Calculated properties

We ran r2SCAN + transition-state theory on H interstitial in 1:4:1 (In:Ga:Zn) amorphous In-Ga-Zn oxide (remark: a learned potential made the glass; the activation energy is too high, to judge by measurements) and found that its sample-to-sample spread (σ) of the diffusion activation energy Ea, q = +1, over 100–400 °C is 0.12 eV.